At the DFT (PBEsol) level, TaVSi₂SbP (P4mm) shows a volume of 15.5 Å³/atom.

At the DFT (PBEsol) level, ordered Mg₀.₆Hg₀.₄O (R3̄m) shows a volume of 11.3 Å³/atom.

According to vdW-DF2, Sr₂LuFeO₆ (Fm3̄m) (remark: not the ground state) has a volume of 13.6 Å³/atom.

At the DFT-LDA level, MgZrIrIn (F4̄3m) (-3% strain applied along the [110] axis) shows a volume of 17.1 Å³/atom.

According to DFT (PBEsol), PtSe (R3m) has a volume of 18.8 Å³/atom.

At the HSE06 hybrid DFT level, La3Te2O (C2/m) shows a volume of 27.2 Å³/atom.

At the MACE-MPA-0 (machine-learned potential) level, ordered SnSe₁.₂₅S₀.₇₅ (Cm) shows a volume of 26.4 Å³/atom.

At the rigid-ion Morse (force field) level, ordered Si₀.₇₅Ge₀.₂₅O₂ (P4̄) (remark: doubtful) shows a volume of 17.9 Å³/atom.